compound; space group; case; functional; remark; result
ordered Ta0.5Nb0.5C; #166; -; PET-MAD-S 1.6 (machine-learned potential); -; E − E(P3m1 ordering) -3.482 meV/atom
ordered InSe0.75S0.25; #164; ordered, space group P-3m1, 0% unlike pairs; PET-OMAD-S+D3(BJ) (machine-learned potential); -; E − E(P3m1 ordering) -0.357 meV/atom
Al4SeS3; P-3m1; P-3m1 order with 17% unlike pairs; PBE+D3(BJ); -; "E − E(P3m1 ordering) -0.029 meV/atom; direction-averaged hole mass mh (harmonic mean) 0.569 mₑ"
RuCoPtSi6; #164; ordered, space group P-3m1, 33% unlike pairs; PBE; doubtful: it includes the strain energy of another functional's geometry; E − E(P3m1 ordering) 1.385 meV/atom
CsRbSnF6; #164; ordered, space group P-3m1, 100% unlike pairs; PBE; doubtful: it includes the strain energy of another functional's geometry; E − E(P3m1 ordering) 0.037 meV/atom
WSSe; #187; ordered, space group P-6m2, 5% unlike pairs; PBE+D3(BJ); -; E − E(P3m1 ordering) 1.230 meV/atom
Ta3WC2; #164; ordered, space group P-3m1, 12% unlike pairs; PBE; doubtful: it includes the strain energy of another functional's geometry; E − E(P3m1 ordering) 11.00 meV/atom
TaVN2; #187; ordered, space group P-6m2, 33% unlike pairs; LDA; doubtful: it includes the strain energy of another functional's geometry; E − E(P3m1 ordering) 14.15 meV/atom
ScTiN2; #166; -; PET-OMat-S (machine-learned potential); -; E − E(P3m1 ordering) -4.754 meV/atom
ZrNbN2; #164; -; optB86b-vdW; doubtful: it includes the strain energy of another functional's geometry; E − E(P3m1 ordering) 5.628 meV/atom
ZrTiVN3; P-3m1; P-3m1 order with 0% unlike pairs; rev-vdW-DF2; doubtful: it includes the strain energy of another functional's geometry; E − E(P3m1 ordering) 0.891 meV/atom
ordered WS1.5Se0.5; #187; ordered, space group P-6m2, 20% unlike pairs; LDA; doubtful: it includes the strain energy of another functional's geometry; E − E(P3m1 ordering) 0.816 meV/atom
ordered InAs0.5Sb0.5; #31; -; LDA; doubtful: it includes the strain energy of another functional's geometry; E − E(P3m1 ordering) -7.358 meV/atom
HfTiVN3; #164; ordered, space group P-3m1, 33% unlike pairs; TPSS; doubtful: it includes the strain energy of another functional's geometry; E − E(P3m1 ordering) -1.515 meV/atom
ordered MoS0.5Se0.5Te; #187; ordered, space group P-6m2, 0% unlike pairs; PET-OMat-S (machine-learned potential); doubtful: it includes the strain energy of another functional's geometry; E − E(P3m1 ordering) 2.238 meV/atom
MgZnO2; Pmn21; -; LDA; doubtful: it includes the strain energy of another functional's geometry; E − E(P3m1 ordering) 0.536 meV/atom